1. TaPd2Ni (space group P4/mmm, #123): r²SCAN+SOC near-Fermi-level density of states (DOS, window half-width ≈ 0.2 eV) 1.178 states/eV per atom, highest spin magnetic moment among all atomic sites 0.299 μB, maximum absolute m_orb over all atomic sites 0.085 μB
2. Ta5V (space group Cmmm), +2.25% biaxial strain in the (010) plane: DFT (LDA) near-Fermi-level density of states (DOS, window half-width ≈ 0.2 eV) 1.534 states/eV per atom